Simulation summary

r2SCAN meta-GGA gives tetragonal intermetallic Y2ScZn2 in P4/mbm a mean local plus induced spin moment per Sc atom of 0.57 μ_B.